DFT results

compound & space group & theory & color coordinate L* & CIELAB red-green coordinate a* & colour coordinate b* & chroma (C*$_{ab}$) \\
\hline
tetragonal ScCo$_2$B$_2$C & I4/mmm & r²SCAN & 81 & -2 & 9 & 10 \\
orthorhombic Mg$_3$Ni$_2$Ge$_3$ (magnesium nickel germanide) & Cmcm & r²SCAN & 76 & 5 & 3 & 6 \\
orthorhombic intermetallic Pd$_5$Au$_6$Sn & Immm & r²SCAN & 81 & 1 & 6 & 6 \\
tetragonal intermetallic IrPdPt$_2$ & P4/mmm & r²SCAN & 90 & 0.00 & 3 & 3 \\
CaLa2P2 & P4/mbm & r2SCAN+rVV10 & 64 & 1 & -3 & 3 \\
monoclinic La$_4$PdPtI$_2$ (lanthanum palladium platinum iodide) & P2/m & r2SCAN+rVV10 & 64 & 4 & 4 & 6 \\
orthorhombic NbRhP$_2$ (niobium rhodium phosphide) & Pnma & r²SCAN & 73 & 0.00 & -3 & 3 \\
MgZn2-type ZrRu$_2$ & - & r²SCAN & 85 & 1 & 3 & 3 \\
orthorhombic intermetallic ScNiGa$_3$ & Pnma & r²SCAN & 76 & 4 & -4 & 5 \\
tetragonal Sr$_2$Ni$_4$SbAs$_3$ & P$\bar{4}$m2 & r²SCAN & 69 & 6 & 15 & 16 \\
HfTaMo & Amm2 & r²SCAN & 82 & -1 & 1 & 2 \\
tetragonal intermetallic Pd$_5$InBi$_2$ & I4/mmm & r²SCAN & 82 & 0.00 & 1 & 1 \\
tetragonal intermetallic FeCoPt$_2$ & I4/mmm & r²SCAN & 83 & -2 & -1 & 2 \\
tetragonal intermetallic TaNb$_2$Au$_2$ & I4/mmm & r²SCAN & 79 & -1 & 0.00 & 1 \\
CuS2 & Pa-3 & r²SCAN & 41 & -1 & -28 & 28 \\
trigonal CaYRh$_2$As$_2$ (calcium yttrium rhodium arsenide) & P$\bar{3}$m1 & r²SCAN & 75 & 7 & 0.00 & 7 \\
orthorhombic intermetallic Ta$_3$V$_3$Ir$_2$ & Pmm2 & r²SCAN & 85 & -2 & 3 & 3 \\
tetragonal CsCo$_2$S$_2$ (cesium cobalt sulfide) & I4/mmm & r²SCAN & 63 & -12 & 23 & 26 \\
tetragonal intermetallic TiRhAu$_2$ & P4/nmm & r²SCAN & 79 & 1 & -5 & 5 \\
AgAu3 & I4/mmm & r²SCAN & 89 & 9 & 31 & 33 \\
tetragonal intermetallic Sc$_4$MgGa$_5$ & P4/mmm & r²SCAN & 81 & 2 & 1 & 2 \\
cubic intermetallic HfZrRhPd & F$\bar{4}$3m & r²SCAN & 75 & 7 & 29 & 30 \\
monoclinic intermetallic Sr$_4$Ag$_2$Au$_5$ & P2/m & r²SCAN & 77 & -3 & 1 & 3 \\
La4GaTe2Se & P2/m & r2SCAN+rVV10 & 60 & 1 & 9 & 9 \\
B1 ZrC & - & r²SCAN & 72 & 1 & 5 & 5 \\
La2Cu3AuGe4 & P-4m2 & r²SCAN & 78 & -2 & 1 & 3 \\
orthorhombic Ti$_5$Ga$_2$P$_2$ (titanium gallium phosphide) & Cmce & r²SCAN & 76 & 2 & 2 & 3 \\
tetragonal intermetallic CaSc$_2$Rh$_3$ & P4/mmm & r²SCAN & 76 & 1 & 23 & 23 \\
orthorhombic intermetallic Ca$_5$Pd$_6$In & Immm & r²SCAN & 81 & 4 & 11 & 12 \\
orthorhombic intermetallic CaAlSn & Pnma & r²SCAN & 78 & 3 & -5 & 6 \\
CuV4S8 & F-43m & r²SCAN & 64 & 7 & 0.00 & 7 \\
orthorhombic intermetallic IrInSn$_3$ & Pmma & r²SCAN & 79 & -1 & 3 & 3 \\